Computed values

According to CCSD(T)//ωB97X-D3(BJ), dissociative electron capture by gaseous HfCl<sub>3</sub>(NSi<sub>2</sub>H<sub>6</sub>) to form the HfCl<sub>3</sub>⁻ anion and neutral NSi<sub>2</sub>H<sub>6</sub> (remark: not checked against measurements) has a thermochemical threshold at 0 K of 3.64 eV.
At the rev-vdW-DF2 level, an ordered monolayer of the alcohol C4H10O (R-OH → RO* + ½ H2, R = butyl) on bare Cu(100) substrate (grafting density 5.26 molecules/nm², 2 per simulation cell) shows a N<sub>gauche</sub> in the tails of 0 per cell, a ⟨N<sub>bonds</sub>⟩ (molecule–surface) of 3 per molecule and an average O–Cu bond length (molecule–surface) of 2.10 Å.
According to RPBE, a perfect crystal of C11b MoSi2 (pulled normal to (103) at 0 K with the lateral lattice held and no shear, in its smallest cell, which allows no slip, tension positive) has a stress along the loading direction at 18% strain of 36.6 GPa, a stress along the loading direction at 18.75% strain of 36.6 GPa, a stress along the loading direction at 19.5% strain of 36.4 GPa, a stress along the loading direction at 21% strain of 35.7 GPa, a stress along the loading direction at 24% strain of 33.6 GPa and a stress along the loading direction at 27% strain of 30.8 GPa.
According to r2SCAN+rVV10, the etch step (*O)2SiF2 + HF(g) → (*O)SiF3 + *OH (HF breaking the Si-O back bond; once the site has reacted with 1 HF) on SiO<sub>2</sub> (amorphous, free surface OH: 1.4 nm⁻²) (fourfold-coordinated Si, initially 1.58/1.58 Å from its F neighbors and 1.59/1.61 Å from its O neighbors, 1.59 Å bond dissociates, 1.45 nm² simulation cell) (remark: one patch of a glass that a learned potential made; one site of one small amorphous model; other bonds change too; the product has a lower form; the surface is metastable, as it has a lower form) has a μ<sub>⊥</sub>(products adsorbed) − μ<sub>⊥</sub>(initial surface) per cell, positive toward the vacuum of -0.01 e Å.
According to r2SCAN meta-GGA, a Zn atom (bonded to 4 O; to 5 O without the defect; 3.90 Å from the defect) at interstitial H (charge -1; as a hydroxyl; nearest metals In at 2.4 Å, In at 2.5 Å, Zn at 2.6 Å, Zn at 2.8 Å and In at 3.0 Å) in a-In-Zn-O (cation ratio In:Zn = 1:3) (remark: not checked against measurements; a learned potential made the glass; it may ionize in a larger cell; metals trap two of the electrons, and in HSE06 such forms are almost never as stable as charge +1; without the cell's charged background, about 0.2 eV higher per unit of positive charge; with the core hole its sign may differ) has a ΔE<sub>B</sub>(Zn 1s, initial state) with respect to the pristine-film Zn average of -0.18 eV and an initial-state Zn 1s core-level binding energy shift relative to the same atom in the defect-free structure of 0.04 eV.
According to harmonic transition-state theory on optB88-vdW//rev-vdW-DF2, the reaction CNH* → NH* + C* on Al/Cu-terminated θ-CuAl2(101) (remark: the same calculation in rev-vdW-DF2 missed its lab check on barriers; the surface itself rearranges) has a lg(k<sub>rev</sub>/s⁻¹) at 300 °C, site-normalised, unit coverages of -1.3.
At the r2SCAN+rVV10 level, a surface Ti atom (bonded to 5 O, and to F of the adsorbate; 1.7 Å below the adsorbate-free surface's top heavy atom; one of 2 alike) beside intact adsorbed SiF4 on hydroxylated anatase TiO<sub>2</sub> (001) facet with 4.7 singly coordinated OH groups per nm² (surface coverage 0.78 nm⁻²) (remark: the real surface's full reconstruction is left out) shows a Ti-O bond length (min) of 1.77 Å, a length of the longest titanium–oxygen bond of 2.06 Å and a Ti–F bond length to the adsorbate of 2.11 Å.
According to r2SCAN molecular dynamics, one impact of a neutral 15 eV Ar atom on pristine (100) facet of MgO (incident along the normal, aimed at a point 0.1 Å from the highest Mg atom, on a line that passes 0.10 Å from Mg at the top and 0.09 Å from O 2.1 Å below the top, slab at 0 K, at the moment of the greatest force on the projectile) (remark: the total energy wasn't well conserved; one trajectory, not a mean) has a projectile's kinetic energy of 3.72 eV.
At the r2SCAN+rVV10 level, a Si dangling bond (backed by three Si, a centre of the Pb family) near the interface of structural model 4 of the Si(001)/SiO<sub>2</sub> interface (1.3 Å into the Si from interface 1, total charge 0, reaction: Si• + H2 → Si-H + H) (remark: one path at one site in one model; the same calculation in HSE06 missed its lab check) shows a reaction energy from isolated reactants to isolated products of 1.20 eV.
At the harmonic transition-state theory on RPBE//rev-vdW-DF2 level, the reaction Ru(Cp)* + H* → Ru* + CpH* on Al-terminated RuAl(100) (remark: the saddle is only one stage's, and another may be higher; DFT didn't follow the whole path; the saddle is mainly another motion than the bond's breaking) shows a common logarithm of the rate constant of the forward reaction in s⁻¹ per site, at 200 °C and unit coverages of -17.1, a common logarithm of the rate constant of the forward reaction in s⁻¹ per site, at 300 °C and unit coverages of -12.1, a common logarithm of the rate constant of the forward reaction in s⁻¹ per site, at 400 °C and unit coverages of -8.7 and a lg(k<sub>rev</sub>/s⁻¹) at 300 °C, site-normalised, unit coverages of 2.7.
According to harmonic transition-state theory on optB88-vdW//rev-vdW-DF2, the reaction MoOCl3* → MoOCl2* + Cl* on Mo(110) precovered with 23.2 B per nm² (1.12 nm² cell) (remark: the same calculation in rev-vdW-DF2 missed its lab check on clean surfaces' barriers; may be too fast, as any rise to the separated fragments isn't counted) has a base-10 logarithm of the forward reaction rate constant in s⁻¹ at 200 °C of 10.2, a base-10 logarithm of the forward reaction rate constant in s⁻¹ at 300 °C of 10.6, a base-10 logarithm of the forward reaction rate constant in s⁻¹ at 400 °C of 10.9 and a log10 of the reactive sticking probability at 300 °C of 0.0.
At the harmonic transition-state theory on r2SCAN+rVV10//rev-vdW-DF2 level, the reaction AlCl3* → AlCl2* + Cl* on Al/Ir-terminated IrAl(110) precovered with 7.8 Cl per nm² (1.02 nm² cell) (remark: the same calculation in rev-vdW-DF2 missed its lab check on clean surfaces' barriers; an adsorbed state may be short-lived; it may split as it lands; the layer rearranges into a higher form than its reference, and a lower one may exist; only an estimate, as no saddle converged; may be too fast, as any rise to the separated fragments isn't counted; the reactant is unbound in this method, so this means little) shows a base-10 logarithm of the forward reaction rate constant in s⁻¹ at 200 °C of 8.1, a base-10 logarithm of the forward reaction rate constant in s⁻¹ at 300 °C of 8.9 and a base-10 logarithm of the forward reaction rate constant in s⁻¹ at 400 °C of 9.4.